According to DFT (PBEsol), S on Ti's site in C54 TiSi2 (Fddd) (remark: not checked against measurements) has a hydrostatic strain-induced shift in formation energy at ΔV/V = -1.5% of 102 meV, a hydrostatic strain-induced shift in formation energy at ΔV/V = +1.5% of -106 meV, a strain-induced change in formation energy, (001) biaxial strain of -2% of 161 meV, a strain-induced change in formation energy, (001) biaxial strain of +2% of -232 meV, a ΔEf at -1% strain under uniaxial stress along [100] of 26 meV and a ΔEf at +1% strain under uniaxial stress along [100] of -38 meV. According to DFT (PBEsol), an In substitutional (InRu) in hcp ruthenium (P63/mmc) (remark: this method missed its lab check) has a hydrostatic strain-induced shift in formation energy at ΔV/V = -1.5% of 181 meV, a hydrostatic strain-induced shift in formation energy at ΔV/V = +1.5% of -180 meV, a strain-induced change in formation energy, (001) biaxial strain of -2% of 257 meV, a strain-induced change in formation energy, (001) biaxial strain of +2% of -259 meV, a ΔEf at -1% strain under uniaxial stress along [100] of 44 meV and a ΔEf at +1% strain under uniaxial stress along [100] of -49 meV. At the HSE06 hybrid DFT level, As on the N site (AsN) in hexagonal gallium nitride (in its lowest form at each charge) (remark: not checked against measurements) shows a hydrostatic strain-induced shift in formation energy for charge state q = +1 at ΔV/V = -1.5%, with EF at the valence band maximum of 324 meV, a hydrostatic strain-induced shift in formation energy for charge state q = +1 at ΔV/V = +1.5%, with EF at the valence band maximum of -315 meV, a formation enthalpy change of the defect in charge state +1 with -2% equibiaxial strain in the (001) plane, Fermi energy at the valence-band edge of 614 meV, a formation enthalpy change of the defect in charge state +1 with +2% equibiaxial strain in the (001) plane, Fermi energy at the valence-band edge of -471 meV, a change in defect formation energy at -1% strain under uniaxial stress along [100] for charge state +1, most favorable orientation, Fermi level at the VBM of 89 meV and a change in defect formation energy at +1% strain under uniaxial stress along [100] for charge state +1, most favorable orientation, Fermi level at the VBM of -106 meV. At the HSE06 hybrid DFT level, Co at an interstitial site (Co_i) in monoclinic hafnium oxide (P21/c) (in its lowest form at each charge) (remark: the supercell may bias an open shell's anisotropy; not checked against measurements) shows a hydrostatic strain-induced shift in formation energy for charge state q = +3 at ΔV/V = -1.5%, with EF at the valence band maximum of 123 meV, a hydrostatic strain-induced shift in formation energy for charge state q = +3 at ΔV/V = +1.5%, with EF at the valence band maximum of -169 meV, a formation enthalpy change of the defect in charge state +3 with -2% equibiaxial strain in the (001) plane, Fermi energy at the valence-band edge of 108 meV, a formation enthalpy change of the defect in charge state +3 with +2% equibiaxial strain in the (001) plane, Fermi energy at the valence-band edge of -264 meV, a strain-induced shift in formation energy for charge state q = +3 with EF at the valence band maximum, uniaxial stress along [100], ε = -1% of -8 meV and a strain-induced shift in formation energy for charge state q = +3 with EF at the valence band maximum, uniaxial stress along [100], ε = +1% of -7 meV. At the HSE06 hybrid DFT level, Sb on the Ti site (SbTi) in anatase (titanium dioxide) (in its lowest form at each charge) (remark: not checked against measurements) shows a hydrostatic strain-induced shift in formation energy for charge state q = +1 at ΔV/V = -1.5%, with EF at the valence band maximum of 107 meV, a formation enthalpy change of the defect in charge state +1 with -2% equibiaxial strain in the (001) plane, Fermi energy at the valence-band edge of 57 meV and a strain-induced shift in formation energy for charge state q = +1 with EF at the valence band maximum, uniaxial stress along [100], ε = -1% of 10 meV. According to HSE06 hybrid DFT, a Si-on-C antisite defect (SiC) in β-silicon carbide (in its lowest form at each charge) (remark: not checked against measurements) has a hydrostatic strain-induced shift in formation energy for charge state q = +1 at ΔV/V = -1.5%, with EF at the valence band maximum of 319 meV, a hydrostatic strain-induced shift in formation energy for charge state q = +1 at ΔV/V = +1.5%, with EF at the valence band maximum of -311 meV, an E_f(ε) − E_f(0) for charge state q = +1 with EF at the VBM, biaxial strain ε = -2% in the (001) plane, most favorable orientation of 559 meV, an E_f(ε) − E_f(0) for charge state q = +1 with EF at the VBM, biaxial strain ε = +2% in the (001) plane, most favorable orientation of -461 meV, a change in defect formation energy at -1% strain under uniaxial stress along [110] for charge state +1, most favorable orientation, Fermi level at the VBM of 154 meV and a change in defect formation energy at +1% strain under uniaxial stress along [110] for charge state +1, most favorable orientation, Fermi level at the VBM of -134 meV. At the HSE06 hybrid DFT level, La on the Hf site (LaHf) in tetragonal hafnium silicate (HfSiO4) (I41/amd) (in its lowest form at each charge) (remark: the supercell may bias an open shell's anisotropy; not checked against measurements) shows a hydrostatic strain-induced shift in formation energy for charge state q = +1 at ΔV/V = -1.5%, with EF at the valence band maximum of 418 meV, a hydrostatic strain-induced shift in formation energy for charge state q = +1 at ΔV/V = +1.5%, with EF at the valence band maximum of -413 meV, a formation enthalpy change of the defect in charge state +1 with -2% equibiaxial strain in the (001) plane, Fermi energy at the valence-band edge of 593 meV, a formation enthalpy change of the defect in charge state +1 with +2% equibiaxial strain in the (001) plane, Fermi energy at the valence-band edge of -524 meV, a change in defect formation energy at -1% strain under uniaxial stress along [100] for charge state +1, most favorable orientation, Fermi level at the VBM of 134 meV and a change in defect formation energy at +1% strain under uniaxial stress along [100] for charge state +1, most favorable orientation, Fermi level at the VBM of -136 meV. According to HSE06 hybrid DFT, As on the Si site neighboring a vacancy on the O sublattice (AsSi–VO) in alpha-quartz silica (in its lowest form at each charge) (remark: not checked against measurements) has a hydrostatic strain-induced shift in formation energy for charge state q = -1 at ΔV/V = -1.5%, with EF at the valence band maximum of 16 meV, a hydrostatic strain-induced shift in formation energy for charge state q = -1 at ΔV/V = +1.5%, with EF at the valence band maximum of -18 meV, a formation enthalpy change of the defect in charge state -1 with -2% equibiaxial strain in the (001) plane, Fermi energy at the valence-band edge of 41 meV, a formation enthalpy change of the defect in charge state -1 with +2% equibiaxial strain in the (001) plane, Fermi energy at the valence-band edge of -30 meV, a change in defect formation energy at -1% strain under uniaxial stress along [100] for charge state -1, most favorable orientation, Fermi level at the VBM of -19 meV and a change in defect formation energy at +1% strain under uniaxial stress along [100] for charge state -1, most favorable orientation, Fermi level at the VBM of -54 meV.